{"formula": "tetragonal Au6MgPd", "sg": "I4/mmm", "xc": "r2SCAN meta-GGA", "unit-cell parameter c [Å]": 16.70, "mass per unit volume [g/cm³]": 15.97, "nearest-neighbor distance averaged over all atoms [Å]": 2.850, "shortest Pd–X distance (X in the first shell) [Å]": 2.846, "maximum distance from Pd to its first-shell neighbors [Å]": 2.859}
{"formula": "tetragonal Hg4MnSe4Te", "sg": "I-4", "xc": "HSE06 hybrid DFT", "formation energy from the elements [eV/atom]": -0.4}
{"formula": "tetragonal Pb8S3Se4Te", "sg": "P4/mmm", "xc": "PET-OMat-S (machine-learned potential)", "minimum optical phonon frequency ω_min at the Γ point (imaginary modes negative) [cm^-1]": -54.94}
{"formula": "orthorhombic CuGe4Lu2Rh", "sg": "Amm2", "xc": "r2SCAN meta-GGA", "maximum distance from Lu to its first-shell neighbors [Å]": 3.420}
{"formula": "LaYSc2O6", "sg": "P4/mmm", "xc": "SCAN", "electron effective mass m* [m_0]": 0.62}
{"formula": "cubic Br6Rb2U", "sg": "Fm-3m", "xc": "HSE06 hybrid DFT", "remark": "doubtful", "calculated bandgap [eV]": 0.0}
{"formula": "orthorhombic Co2GeNb2Si", "sg": "Pmc2_1", "xc": "r2SCAN meta-GGA", "V/N [Å³/atom]": 14}
{"formula": "C12H12F4CuN2", "sg": "P-1", "xc": "DFT-LDA", "remark": "doubtful: it includes the strain energy of another functional's geometry", "formation energy from the elements [eV/atom]": -0.4}
{"formula": "LiAgTlAlS4", "sg": "I-4", "xc": "HSE06 hybrid DFT", "mass per unit volume [g/cm³]": 4.381, "nearest-neighbor distance averaged over all atoms [Å]": 2.355, "a-axis lattice constant [Å]": 5.740, "unit-cell parameter c [Å]": 10.92, "Li-site bond length averaged over the 4 nearest neighbours [Å]": 2.435}
{"formula": "hexagonal Co2Cu3Ti3", "sg": "P-62m", "xc": "DFT (PBEsol)", "calculated bandgap [eV]": 0.0}
{"formula": "monoclinic LuN2OTa", "sg": "P2_1/c", "case": "same cell size and shape as LaTaN2O", "xc": "r2SCAN meta-GGA", "electron effective mass m* [m_0]": 0.61}
{"formula": "trigonal AuCuIn2Pb4", "sg": "P3m1", "xc": "PET-MAD-S 1.6 (machine-learned potential)", "remark": "without LO-TO splitting", "highest phonon wavenumber at q = 0 (without LO–TO splitting) [cm^-1]": 171}
{"formula": "orthorhombic Al2GeMn", "sg": "Cmcm", "case": "(100)-layered antiferromagnetic order", "xc": "MS1", "N(E) within ~0.4 eV of E_F [states/eV per atom]": 0.266, "largest on-site spin moment [μ_B]": 1.635, "energy relative to the FM-initialized state [meV per Mn atom]": -48.03}
{"formula": "tetragonal Mn2Ni3Pt2V3", "sg": "P4/mmm", "xc": "DFT (PBEsol)", "mass per unit volume [g/cm³]": 11.03, "nearest-neighbor distance averaged over all atoms [Å]": 2.548, "a-axis lattice constant [Å]": 2.629, "unit-cell parameter c [Å]": 18.05, "V-site bond length averaged over the 12 nearest neighbours [Å]": 2.598}
{"formula": "tetragonal BiBrNdO4Sb", "sg": "I4/mmm", "xc": "HSE06 hybrid DFT", "largest on-site spin moment [μ_B]": 2.828}
{"formula": "tetragonal ordered Ba0.75Sr0.25Mg", "sg": "P4/mmm", "case": "+3% [001] uniaxial strain", "xc": "WC", "N(E) within ~0.2 eV of E_F [states/eV per atom]": 0.880}